Computed values

We ran r2SCAN on Ag$_2$SiSe$_2$Te (Cmc2$_1$, orthorhombic) and found that its ρ$_{calc}$ is 5.481 g/cc, its average nearest-neighbour interatomic distance is 2.429 Å, its lattice constant a is 12.31 Å, its length of lattice vector b is 7.443 Å, its c lattice constant is 7.003 Å and its mean bond length between the Si site and its 4 nearest neighbours is 2.419 Å.

We ran HSE06 on Rb$_2$AsAgCl$_6$ (Fm-3m, cubic) and found that its ρ$_{calc}$ is 3.354 g/cc, its average nearest-neighbour interatomic distance is 2.746 Å, its lattice constant a is 10.39 Å and its mean bond length between the As site and its 6 nearest neighbours is 2.486 Å.

We ran r2SCAN on Ga$_{2}$MoSc$_{2}$V (No. 115) and found that its ρ$_{calc}$ is 5.905 g/cc, its average nearest-neighbour interatomic distance is 2.696 Å, its lattice constant a is 3.767 Å, its c lattice constant is 7.454 Å and its mean bond length between the Sc site and its 5 nearest neighbours is 2.798 Å.

When PtSi$_4$C$_4$Sn (P3m1, trigonal) is calculated with PBEsol, the ρ$_{calc}$ is 6.226 g/cc, the average nearest-neighbour interatomic distance is 1.934 Å, the lattice constant a is 3.174 Å, the c lattice constant is 14.50 Å and the mean bond length between the Pt site and its 3 nearest neighbours is 2.304 Å.